PBEsol run on TiSn2O6 [C2] finished: computed minimum direct band gap = 2.978 eV